Calculated properties

Q: What does r2SCAN+rVV10 give for Ir3Ge7(110) on cubic CdS(110)?
A: The minimum atom–atom distance between film and substrate is 2.39 Å and the interface dipole potential is 0.0924 eV.

Task: estimate the r2SCAN+rVV10 result for Bi2Al4O9(010) on Si(100), fit 2.
Answer: separation work 1.31 J/m2, minimum atom–atom distance between film and substrate 1.62 Å and interface dipole potential -1.45 eV

Q: What does r2SCAN give for Sr3Hf in contact with a-HfO2 (remark: a learned potential made the glass)?
A: The work function of the separated electrode is 2.65 eV.

Q: What does r2SCAN+rVV10 with HSE06 band edges give for GaAsO4(01-12) on ScTaO4(110), fit 2?
A: The valence band discontinuity ΔEv (positive if higher in GaAsO4) is -0.952 eV and the conduction band discontinuity ΔEc (positive if higher in GaAsO4) is -1.43 eV.

Q: What does r2SCAN+rVV10 give for Immm K2PtS2(001) on P42/mnm SnO2(100)?
A: The separation work is 0.690 J/m2, the minimum atom–atom distance between film and substrate is 2.60 Å and the interface dipole potential is -3.64 eV.

Task: estimate the r2SCAN result for discandium carbide (P-3m1).
Answer: mass per unit volume 3.13 g/cc, energy relative to the most stable decomposition products 26 meV/atom, cohesive energy (E_coh) 5.78 eV atom⁻¹ and electronic density of states at the Fermi level N(EF) 0.44 per eV per atom

Task: estimate the r2SCAN+rVV10 result for C2/c Bi2Ti4O11(201) on Fd-3m Si(111).
Answer: minimum atom–atom distance between film and substrate 1.66 Å

Task: estimate the r2SCAN result for Ge2LaTc2 (I4/mmm).
Answer: net spin moment 0.48 Bohr magnetons per atom

Q: What does HSE06+SOC give for In0.125Ga0.875As/In0.75Ga0.25As on In0.375Ga0.625As(001)?
A: The conduction band discontinuity ΔEc (positive if higher in In0.75Ga0.25As) is -0.296 eV, the valence band discontinuity ΔEv (positive if higher in In0.125Ga0.875As) is -0.0459 eV, the computed Eg(In0.125Ga0.875As) is 0.803 eV and the computed Eg(In0.75Ga0.25As) is 0.462 eV.

Q: What does r2SCAN+rVV10 give for Bi(0001) on NbIr(100)?
A: The separation work is 2.45 J/m2, the minimum atom–atom distance between film and substrate is 2.79 Å and the interfacial contact potential is -0.424 eV.

Task: estimate the r2SCAN+rVV10 with HSE06 band edges result for a bilayer with PtTeS on top of BiClTe.
Answer: conduction band discontinuity ΔEc (positive if higher in PtTeS) -0.662 eV

Task: estimate the r2SCAN+rVV10 result for PtAs2(110) on Ge3N4(10-10).
Answer: separation work 2.07 J/m2, minimum atom–atom distance between film and substrate 1.80 Å and interface dipole potential -0.132 eV

Task: estimate the r2SCAN+rVV10 with HSE06 band edges result for the YbPd(110)/InAs(110) interface (remark: this method failed a lab check: a barrier's change between two metals on one substrate).
Answer: electron injection barrier -0.411 eV and hole injection barrier 0.702 eV

Q: What does r2SCAN+rVV10 give for Imm2 Cu2SnTe3(010) on I4/m Ba2CaWO6(112)?
A: The minimum atom–atom distance between film and substrate is 1.92 Å and the interface dipole potential is 0.616 eV.

Task: estimate the r2SCAN+rVV10 result for hexagonal YSi2(10-10) on Cu3Sn(001).
Answer: separation work 1.87 J/m2, minimum atom–atom distance between film and substrate 2.28 Å and interfacial contact potential -0.111 eV

Task: estimate the r2SCAN+rVV10 with HSE06 band edges result for InOF(100) on AgGaS2(110).
Answer: valence band discontinuity ΔEv (positive if higher in InOF) -2.43 eV and conduction band discontinuity ΔEc (positive if higher in InOF) -1.56 eV